Computed values

Q: What does PBE0-D3(BJ)//ωB97X-D3(BJ) give for the reaction MoSF4(g) + e⁻ → MoF4⁺(g) + S⁻(g) + e⁻ (remark: not checked against measurements)?
A: The 0 K thermochemical threshold energy is 11.05 eV.